Calculated properties

HSE06 on r²SCAN geometries run on amorphous Ga2O3, Ga atom (bonded to 3 O; to 4 O without the defect; 2.56 Å from the defect) at an O vacancy (charge +2; the missing O was bonded to 3 Ga; nearest metals Ga at 2.4 Å, Ga at 2.5 Å, Ga at 2.7 Å, Ga at 3.1 Å and Ga at 3.7 Å) (remark: such values missed their lab check; a learned potential made the glass; includes a lasting rearrangement of the glass) finished: quadrupole coupling C_Q of ⁷¹Ga = 60.7 MHz
LAK on r²SCAN geometries run on In-Ga-Zn oxide (amorphous, 2:3:1 metal atomic ratio), Ga atom (with a share of the trapped electrons; neighbours O at 1.86, 1.90 and 1.93 Å; nearest metal In at 2.69 Å; 4.2 Å from the defect) at an O vacancy holding one H (charge -1; as H on metal; the missing O was bonded to 1 In, 1 Ga and 2 Zn; nearest metals Zn at 1.8 Å, Zn at 1.9 Å, Ga at 2.1 Å, In at 2.4 Å and In at 3.4 Å) (remark: such values missed their lab check; a learned potential made the glass; metals trap two of the electrons, and in HSE06 such forms are almost never as stable as charge +1) finished: quadrupole coupling C_Q of ⁷¹Ga = -15.8 MHz, field-gradient asymmetry η = 0.50
DFT-r2SCAN run on amorphous In-Ga oxide (In:Ga = 1:2), Ga atom (bonded to 5 O; 3.23 Å from the defect) at an O vacancy holding one H (charge -1; as H on metal; the missing O was bonded to 1 In and 2 Ga; nearest metals Ga at 1.7 Å, Ga at 1.9 Å, In at 2.2 Å, In at 3.2 Å and Ga at 3.5 Å) (remark: such values missed their lab check; a learned potential made the glass; the structure isn't a minimum in HSE06; metals trap two of the electrons, and in HSE06 such forms are almost never as stable as charge +1) finished: quadrupole coupling C_Q of ⁷¹Ga = 12.0 MHz, field-gradient asymmetry η = 0.61
HSE06 on r²SCAN geometries run on amorphous In-Ga-O with In:Ga = 1:1, Ga atom (bonded to 4 O; 3.73 Å from the defect) at an O vacancy holding one H (charge -1; as H on metal; the missing O was bonded to 1 In and 2 Ga; nearest metals Ga at 1.6 Å, Ga at 1.6 Å, In at 2.3 Å, In at 3.4 Å and Ga at 3.6 Å) (remark: such values missed their lab check; a learned potential made the glass; metals trap two of the electrons, and in HSE06 such forms are almost never as stable as charge +1) finished: quadrupole coupling C_Q of ⁷¹Ga = 23.7 MHz
LAK on r²SCAN geometries run on amorphous Ga-Zn-O with Ga:Zn = 5:1, Ga atom (bonded to 4 O at 1.80 to 1.93 Å), defect-free, melt-quenched sample 6 (remark: such values missed their lab check; a learned potential made the glass) finished: quadrupole coupling C_Q of ⁷¹Ga = -23.8 MHz
r²SCAN with semicore states run on amorphous Ga-Zn-O with Ga:Zn = 2:1, Ga atom (bonded to 4 O at 1.81 to 1.94 Å), defect-free, melt-quenched sample 6 (remark: such values missed their lab check; a learned potential made the glass) finished: quadrupole coupling C_Q of ⁷¹Ga = 23.4 MHz
LAK on r²SCAN geometries run on In-Ga-Zn oxide (amorphous, 1:2:1 metal atomic ratio), Ga atom (bonded to 4 O; 3.89 Å from the defect) at interstitial H (charge -1; as H on metal; nearest metals Ga at 1.6 Å, In at 2.1 Å, Zn at 2.9 Å, Zn at 3.4 Å and Zn at 3.4 Å) (remark: such values missed their lab check; a learned potential made the glass; usually not the lowest form at this charge; includes a lasting rearrangement of the glass) finished: quadrupole coupling C_Q of ⁷¹Ga = -10.5 MHz
HSE06 on r²SCAN geometries run on amorphous In-Ga-O with In:Ga = 1:5, Ga atom (bonded to 5 O; 3.41 Å from the defect) at an O vacancy with one H 3.2 Å away (charge -1; as H on metal; the missing O was bonded to 3 Ga; the metals nearest to the vacant site are Ga at 1.6 Å, In at 1.8 Å, Ga at 2.1 Å, Ga at 3.1 Å and Ga at 3.4 Å) (remark: such values missed their lab check; a learned potential made the glass; metals trap two of the electrons, and in HSE06 such forms are almost never as stable as charge +1) finished: quadrupole coupling C_Q of ⁷¹Ga = 12.8 MHz
DFT-r2SCAN run on In-Ga-Zn oxide (amorphous, 1:4:1 metal atomic ratio), Ga atom (bonded to 5 O; 3.85 Å from the defect) at an O vacancy (charge 0; the missing O was bonded to 2 Ga; nearest metals Ga at 1.7 Å, Ga at 1.7 Å, Zn at 2.7 Å, Ga at 2.9 Å and Zn at 3.1 Å) (remark: such values missed their lab check; a learned potential made the glass) finished: quadrupole coupling C_Q of ⁷¹Ga = 18.3 MHz, field-gradient asymmetry η = 0.65
LAK on r²SCAN geometries run on In-Ga-Zn oxide (amorphous, 3:2:1 metal atomic ratio), Ga atom (bonded to 5 O at 1.88 to 2.11 Å), defect-free, melt-quenched sample 3 (remark: such values missed their lab check; a learned potential made the glass) finished: quadrupole coupling C_Q of ⁷¹Ga = 4.8 MHz
DFT-r2SCAN run on amorphous Ga-Zn-O with Ga:Zn = 1:1, Ga atom (bonded to 4 O; 2.59 Å from the defect) at interstitial H (charge +1; as a hydroxyl; nearest metals Ga at 2.4 Å, Ga at 2.5 Å, Ga at 2.6 Å, Zn at 2.9 Å and Zn at 3.1 Å) (remark: such values missed their lab check; a learned potential made the glass; includes a lasting rearrangement of the glass) finished: quadrupole coupling C_Q of ⁷¹Ga = -14.8 MHz, field-gradient asymmetry η = 0.81
DFT-r2SCAN run on In-Ga-Zn oxide (amorphous, 1:3:6 metal atomic ratio), Ga atom (bonded to 4 O; 2.83 Å from the defect) at an O vacancy (charge 0; the missing O was bonded to 1 Ga and 2 Zn; nearest metals Zn at 1.3 Å, Ga at 1.6 Å, Ga at 2.8 Å, Zn at 2.9 Å and Zn at 3.4 Å) (remark: such values missed their lab check; a learned potential made the glass) finished: quadrupole coupling C_Q of ⁷¹Ga = 11.2 MHz, field-gradient asymmetry η = 0.51
LAK on r²SCAN geometries run on amorphous In-Ga-Zn oxide (In:Ga:Zn = 1:1:2), Ga atom (neighbours O at 1.91, 1.92, 1.96 and 1.98 Å; H at 1.66 Å; nearest metal Zn at 2.84 Å; 1.66 Å from the defect) at interstitial H (charge -1; as H on metal; nearest metals Ga at 1.7 Å, Zn at 1.8 Å, Zn at 2.3 Å, Ga at 2.4 Å and Ga at 3.5 Å) (remark: such values missed their lab check; a learned potential made the glass; usually not the lowest form at this charge) finished: quadrupole coupling C_Q of ⁷¹Ga = 18.6 MHz, field-gradient asymmetry η = 0.35
LAK on r²SCAN geometries run on amorphous In-Ga-Zn oxide (In:Ga:Zn = 1:3:2), Ga atom (bonded to 4 O; 2.98 Å from the defect) at interstitial H (charge +1; as a hydroxyl; nearest metals Zn at 2.3 Å, Ga at 2.3 Å, Zn at 2.8 Å, Ga at 2.9 Å and Ga at 3.0 Å) (remark: such values missed their lab check; a learned potential made the glass; includes a lasting rearrangement of the glass) finished: quadrupole coupling C_Q of ⁷¹Ga = 13.8 MHz
DFT-r2SCAN run on amorphous In-Ga-O with In:Ga = 2:1, Ga atom (bonded to 4 O; to 5 O without the defect; 3.93 Å from the defect) at interstitial H (charge -1; as a hydroxyl; nearest metals Ga at 2.4 Å, In at 2.5 Å, In at 2.6 Å, In at 2.6 Å and In at 2.9 Å) (remark: such values missed their lab check; a learned potential made the glass; it may ionize in a larger cell; metals trap two of the electrons, and in HSE06 such forms are almost never as stable as charge +1) finished: quadrupole coupling C_Q of ⁷¹Ga = -22.8 MHz, field-gradient asymmetry η = 0.39
DFT-r2SCAN run on In-Ga-Zn oxide (amorphous, 2:1:1 metal atomic ratio), Ga atom (bonded to 5 O; 3.51 Å from the defect) at an O vacancy (charge +2; the missing O was bonded to 2 Ga and 1 Zn; nearest metals Ga at 1.8 Å, Zn at 1.9 Å, Ga at 2.7 Å, Ga at 2.7 Å and Ga at 3.4 Å) (remark: such values missed their lab check; a learned potential made the glass) finished: quadrupole coupling C_Q of ⁷¹Ga = 8.8 MHz, field-gradient asymmetry η = 0.26
HSE06 on r²SCAN geometries run on amorphous InGaZnO4 of low density (4.75 g/cm³), Ga atom (bonded to 4 O; 3.83 Å from the defect) at an O vacancy holding one H (charge +1; as H on metal; the missing O was bonded to 2 In and 1 Ga; nearest metals Ga at 1.7 Å, In at 2.2 Å, In at 2.3 Å, Ga at 3.0 Å and Zn at 3.1 Å) (remark: such values missed their lab check; a learned potential made the glass) finished: quadrupole coupling C_Q of ⁷¹Ga = 14.0 MHz